First-principles data

RPBE ΔSCF on r²SCAN+rVV10 geometries run on bare (111)-oriented silver surface, surface Ag atom (bonded to 9 Ag, and to C of the adsorbate; 0.2 Å above the adsorbate-free surface's top heavy atom) beside the adsorbed product of the step AlMe3 → AlMe2* + Me*, coverage 0.87 per nm² (remark: its lab check passed, but had no case like this; the product may have lower forms) finished: Ag 3d5/2 core-level binding energy (CLBE, Fermi-level reference, aligned to one measured peak) = 368.16 eV, Ag 3d5/2 BE shift from the substrate signal = -0.16 eV